Simulation summary

crystal  symmetry  system  method  remark  result
Ag2AuIn  P4/mmm  -  r2SCAN meta-GGA  -  DOS near E_F (about ±0.2 eV) 0.276 states/eV per atom; mean magnitude of the group velocity on the Fermi surface 12.58 10⁵ m/s; VRH shear modulus G 21.38 GPa; VRH Young's modulus 59.93 GPa; C11 122.7 GPa; C12 110.8 GPa
tetragonal ordered Sc0.75Ga0.25N  #139  -  DFT (PBEsol)  without LO-TO splitting  top zone-centre optical mode 557 1/cm
Cd4SnSiO8  F-43m  -  PET-OMAD-S (machine-learned potential)  -  longitudinal wave velocity of the polycrystalline aggregate 5.417 km s⁻¹; transverse elastic wave velocity in the polycrystal 2.366 km s⁻¹; Debye characteristic temperature from elastic data 340.1 K
RbCu3O2  P-3m1  -  r2SCAN meta-GGA  without LO-TO splitting  top zone-centre optical mode 640 1/cm
cubic YPdAs  #216  -  DFT (PBEsol)  -  C44 45.95 GPa; Poisson's ratio (Voigt–Reuss–Hill average) 0.333; longitudinal wave velocity of the polycrystalline aggregate 4.701 km s⁻¹; transverse elastic wave velocity in the polycrystal 2.354 km s⁻¹; Debye characteristic temperature from elastic data 286.1 K
CdAgCl3  P-31m  -  HSE12s  doubtful: it relaxed to a cell whose proportions differ from the given one's by over 8%  calculated direct band gap 4.008 eV
monoclinic Rb2YBiTe4  #10  -  v2-sregTM  doubtful  hole eff. mass (directional harmonic avg.) 0.635 m0
tetragonal PtGaAgZn  #99  -  AM05  -  volume per atom 15 Å³/atom
hexagonal dipotassium diselenide (KSe)  #187  at the lattice parameters of RbSe  PBEsol+D3  -  calculated direct band gap 1.018 eV
tetragonal NaIn3P2Te2  #115  at the lattice parameters of AgIn3P2Te2  GAM  -  min. optical phonon freq. at Γ (imag. as negative) 32.99 1/cm
cubic Ba2ZrSnO6  #225  -  DFT-LDA  -  volume per atom 14 Å³/atom
Ba5Ga  P4/mmm  -  DFT (PBEsol)  -  C33 14.56 GPa; C44 8.71 GPa; directionally averaged bare plasma frequency 2.351 eV; ab-plane unscreened plasma frequency 2.486 eV; Drude plasma energy ħω_p along the c axis 2.054 eV; orientation-averaged ρλ product 23.36 10⁻¹⁶ Ω m²
orthorhombic ScBr2I  #63  -  r2SCAN meta-GGA  without LO-TO splitting  top zone-centre optical mode 281 1/cm
orthorhombic Mo3Cu  #65  -  PET-OMAD-S (machine-learned potential)  -  volume per atom 14 Å³/atom
Rb2Ag2SeTe  P-6m2  -  DFT (PBEsol)  without LO-TO splitting  top zone-centre optical mode 165 1/cm
trigonal TiSn3S3Se5  #156  [1-100] axis strained uniaxially by +1.6%  optB88-vdW  doubtful: the cells may differ in a second way, such as a distortion that only some of them made, so their differences needn't come from the stated change  calculated direct band gap 0.406 eV